DFT results

Crystal; Case; Theory; Remark; Initial-state contribution to the O 1s binding energy shift from the average over O atoms in the defect-free film [eV]; Initial-state chemical shift of the O 1s XPS binding energy from the same atom's defect-free value [eV]
a-InGaZnO4; "O atom (bonded to 1 In, 1 Ga and 1 Zn; to 1 In, 1 Ga and 2 Zn without the defect; 2.42 Å from the defect) at an O vacancy holding one H (charge +1; as H on metal; the missing O was bonded to 3 In and 1 Ga; nearest metals In at 2.2 Å, Ga at 2.3 Å, In at 2.3 Å, In at 2.7 Å and Ga at 3.6 Å)"; DFT-r2SCAN; "not checked against measurements; a learned potential made the glass; without the cell's charged background, about 0.2 eV higher per unit of positive charge; with the core hole its sign may differ"; -0.07; 0.14